Calculated properties

clean Ru(0001) surface, C atom (in C2H6N; bonded to 3 H and N; one of 4 alike) of the adsorbed product of the step Ti(NMe2)3* → Ti(NMe2)2* + NMe2* (earlier: Ti(NMe2)4 dissociates at its bond to NMe2), adsorbate coverage of 0.99 per nm² by r2SCAN+rVV10 (remark: the product may have lower forms) => carbon–hydrogen bond length 1.10 angstrom, carbon–nitrogen bond length 1.46 angstrom, height along the surface normal, measured from the adsorbate-free slab's topmost heavy atom 2.7 angstrom
bilayer MoS2 (0° twist, halfway between AbA BcB and AbA CaC), layers pressed together at 4 GPa, registry given from bottom to top, anions as capital letters by r2SCAN+rVV10 (remark: not checked against measurements) => generalised stacking-fault enthalpy measured from the AbA BcB registry 35.89 meV per unit cell, distance from the top atomic plane of the lower layer to the bottom atomic plane of the upper layer 2.867 angstrom
cubic CdTe (space group F-43m), 90° Shockley partial dislocation, 1/6⟨112⟩(111) slip system, line along ⟨110⟩, most stable core structure found, dipole array with a core–core distance of 21 Å by r2SCAN (remark: not checked against measurements; the cell has little or no gap, so it may not be converged) => min. bond angle (Cd core) 90 deg, θ_max at the Cd core 124 deg
rutile GeO2 (space group P4_2/mnm), substitutional arsenic impurity at the germanium site neighboring an oxygen vacancy defect (AsGe–VO), in the q = +1 charge state by r2SCAN => q_Bader(O) for one atom 2.8 Å from the defect center (higher of 2 distinct values at this distance) -1.22 e, O Bader charge averaged over 2 atoms located 2.9 Å from the center of the defect -1.28 e, O Bader charge averaged over 2 atoms located 3.3 Å from the center of the defect -1.27 e, Bader atomic charge at a single O site (distance to defect centre: 3.6 Å) -1.27 e, Bader atomic charge at a single Ge site (distance to defect centre: 3.7 Å) 2.58 e, Bader atomic charge at a single O site (distance to defect centre: 4.5 Å) -1.31 e
adlayer of iPr-amd on Al-terminated θ-CuAl2(001), 1.83 nm² cell, iPr-amd: N,N'-diisopropylacetamidinate by optB88-vdW//rev-vdW-DF2 (remark: not checked against measurements) => ΔEf per adsorbate at θ = 0.5 nm⁻² (ref. CH4(g), NH3(g), H2(g)) 4.51 eV, ΔEf per adsorbate at θ = 1.1 nm⁻² (ref. CH4(g), NH3(g), H2(g)) 4.45 eV, ΔEf per adsorbate at θ = 1.6 nm⁻² (ref. CH4(g), NH3(g), H2(g)) 4.50 eV, ΔEf per adsorbate at θ = 2.2 nm⁻² (ref. CH4(g), NH3(g), H2(g)) 5.13 eV
aqueous-phase scission of the germanium–silicon bond in GeH2(SiH3)-SiH3 (a molecular model for SiGe) by H3PO4, 1 M etchant, +3 explicit H2O, direct reaction, no adduct formed by ωB97M-V/SMD//B3LYP-D4 (remark: this method missed its lab check; ωB97M-V's barriers for Ge and SiGe are far above those from measured etch rates) => overall free-energy barrier ΔG‡ (25 °C, largest climb from the reactants or any earlier minimum) 186.0 kJ/mol, common logarithm of the transition-state theory (TST) rate per bond per second in 1 molar etchant at 25 °C -19.8, log_10 of the per-bond second-order Eyring rate constant (M⁻¹ s⁻¹) at 25 °C in the dilute limit -19.8
methylated amorphous SiO2 with 2.8 Si-CH3/nm² and 1.4 OH/nm² (model of SiOCH), reaction O-H* + Ru(dmpd)2 → O-Ru(dmpd)* + Hdmpd (Ru(dmpd)2 = bis(2,4-dimethylpentadienyl)ruthenium) at a full inhibitor layer of (dimethylamino)trimethylsilane (bound by SiMe3(NMe2) + H* → SiC3H9* + C2H7N; 0.7 per nm²), slab cell with a surface area of 1.45 nm² by r2SCAN+rVV10 (remark: not checked against measurements; one patch of a glass that a learned potential made; the slab may have a lower form) => ETS relative to the separated reactants 0.97 eV, activation energy from the adsorbed state 1.64 eV, change in transition-state energy on inhibition, inhibited minus uninhibited, most favourable site on each surface 0.55 eV, final-state energy with products adsorbed, relative to reactants at infinite separation 0.30 eV, reaction energy from the separated reactants to the separated products 1.33 eV
the reaction HN(CH3)2* → N(CH3)2* + H* on Al/Ir-terminated IrAl(110) by optB88-vdW//rev-vdW-DF2 (remark: not checked against measurements) => ΔEr (each adsorbed species calculated separately) 0.11 eV